With PBEsol on HSE06 geometries, we obtain for Pt on Si's site in 4H-SiC (P63mc) (4H polytype, charge -2, spin 1, on the hexagonal site of Si, about C3v symmetry, nucleus: C with 3 Si at 1.82 to 1.83 Å and 1 Pt at 2.09 Å, 2.09 Å from the atom with the most spin, mean of 3 alike) (remark: the ground state is unsure; a mean over unlike nuclei or directions) a ¹³C isotropic hyperfine parameter a_iso of 7.71 MHz, a b(¹³C) (where A∥ = a + 2b) of 7.68 MHz and a net spin within the atom's Voronoi cell of 0.204 electrons. With PBEsol on HSE06 geometries, we obtain for Li at a substitutional site (Li_{C}) in diamond (carbon) (charge 0, spin 3/2, about C3v symmetry, nucleus: C with 3 C at 1.48 Å and 1 Li at 1.74 Å, with the most spin) a ¹³C isotropic hyperfine parameter a_iso of 17.6 MHz, a b(¹³C) (where A∥ = a + 2b) of 18.7 MHz and a net spin within the atom's Voronoi cell of 0.447 electrons.